Computed values

At the r²SCAN with HSE06's shift level, melt-quenched amorphous SiBOxNy (Si:B = 95:5, O:N = 38:62) (remark: a learned potential made the glass) shows a computed Tauc band gap of 5.13 eV and a refractive index n at λ = 633 nm of 1.831.
At the r2SCAN level, melt-quenched amorphous Ti0.73Te0.27O2 (remark: a learned potential made the glass) shows a dielectric constant κ (static) of 25.3.